Sc6Pd5Ag [No. 71] was studied in r2SCAN meta-GGA, where its R(450 nm) equals 22 %, its R(550 nm) equals 39 %, its R(633 nm) equals 59 % and its R(650 nm) equals 61 %.

Rb6Au2O [No. 14] was studied in r2SCAN meta-GGA, where its ⟨q_Bader⟩(Rb) equals 0.65 e, its ⟨q_Bader⟩(Au) equals -1.14 e and its ⟨q_Bader⟩(O) equals -1.49 e.